1. N on O's site near the interface of amorphous SiO2 on amorphous InGaZnO4, 5.5 Å into the amorphous SiO2 from interface 1, at a site bonded to 2 Si: HISS (remark: one site in one model; a metastable level in HSE06; the same calculation in HSE06 missed its lab check) +1/0 trap level above the valence band edge of amorphous InGaZnO4 1.29 eV
2. N_O defect near the interface between amorphous Al2O3 and the amorphous InGaZnO4 beneath it, 2.7 Å from interface 2 in a-InGaZnO4, coordinated by 1 Ga, 2 In and 1 Zn: DFT (r2SCAN) (remark: one site in one model; a metastable level in HSE06; the glass itself may hold the carrier; a nearby site is lower; a lower state of another sort isn't counted; includes a wider rearrangement of the stack; an unsure charge correction; the same calculation in HSE06 missed its lab check) +3/+2 trap level above the valence band edge of amorphous InGaZnO4 0.71 eV
3. O-deficient site (V_O) with added S close to the a-HfO2/a-InGaZnO4 interface, in the amorphous HfO2, 5.7 Å away from interface 1: HISS (remark: one site in one model; one charge is only metastable; the passivant doesn't stay bonded at the defect; includes a wider rearrangement of the stack; an unsure charge correction; its depth differs with its charge; the same calculation in HSE06 missed its lab check) +6/+5 trap level above the valence band edge of amorphous InGaZnO4 4.67 eV